Computed values

| Crystal | Symmetry | Case | Method | Remark | Calculated E_gap [eV] |
|---|---|---|---|---|---|
| Fe4Pt3Pd2 | C2/m | (100) surface, 8.0 Å film | DFT-HSE06 | - | 0.00 |
| MgSc3In2 (10-10) | P-3m1 | 12.9 Å thin film | DFT-HSE06 | - | 0.00 |
| Hf2Ti3Ge4 (010) | P2_1/c | 13.7 Å thin film | DFT-r2SCAN | - | 0.00 |
| Sr4CaO5 | I4/m | (110) surface, 22.6 Å film | HISS | - | 3.90 |
| NbMoPd4 | Pmmm | - | MS0 | - | 0.00 |
| YCuBi2 | P4/nmm | - | DFT-r2SCAN | - | 0.00 |
| IrAl6Si2 | P-62m | - | DFT-HSE06 | - | 0.00 |
| LaScPtNiZn4 | Amm2 | - | mBEEF | - | 0.00 |
| Rb2IrO2F4 (110) | C2/m | 5.2 Å thin film | DFT (LDA) | - | 0.00 |
| Ir2CoAl4 (0001) | R-3m | 6.6 Å thin film | DFT-HSE06 | - | 0.00 |
| ordered HgSe0.5Te0.5 (100) | P-4m2 | 6.7 Å thin film | DFT-HSE06 | - | 1.22 |
| HfVBi | I4/mmm | - | PBEsol+DMFT | - | 0.00 |
| Hf2RuRh | Fm-3m | - | DFT-HSE06 | - | 0.00 |
| YAu3 | Pmmn | (001) surface, 10.2 Å film | DFT-HSE06 | - | 0.00 |
| MgAg2SiS4 | I-42m | - | DFT-r2SCAN | - | 1.98 |
| RuPdZnGa (110) | F-43m | 4.2 Å thin film | DFT-HSE06 | - | 0.00 |
| B4PAsSb2 | R3m | - | DFT-HSE06 | - | 1.14 |
| Ba3SrCa4Sn4 | Pm | - | DFT-PBEsol | - | 0.23 |
| BaCa3Pd | I4mm | - | DFT-HSE06 | - | 0.00 |
| NbSn2Se6 | C2/m | - | rVV10 | - | 0.00 |
| Be2Si2As3P | Pm | - | DFT-r2SCAN | - | 0.77 |
| RhAsTe | Pca2_1 | - | DFT-HSE06 | - | 0.97 |
| YZrSe3 | P21/m | - | HISS | - | 0.00 |
| Ti4SnTe8 | F-43m | - | PBEsol+DMFT | - | 0.00 |
| Y3PSe2 | - | (10-10) slab, thickness ≈ 14 Å, indexed as {211} in the underlying cubic cell | HISS | - | 0.00 |
| ZrAuIn (11-20) | P6_3mc | 9.1 Å thin film | TM | - | 0.00 |
| Ca2Mg2Cu | R-3m | - | DFT-HSE06 | - | 0.00 |
| tetragonal molybdenum dioxide (101) | - | 7.8 Å thin film | DFT-HSE06 | doubtful | 0.00 |
| CsSnS3 | - | (110) slab, thickness ≈ 7 Å | DFT-r2SCAN | - | 2.39 |
| CdHgZn2Te4 | Pm | - | HSE12 | - | 1.64 |
| ordered HfS1.4Se0.6 | Cm | freestanding sheet, 2 ML | HSE06+D3(BJ) | - | 1.66 |
| Cr2Co (101) | I4/mmm | 9.4 Å thin film | DFT-PBEsol | - | 0.00 |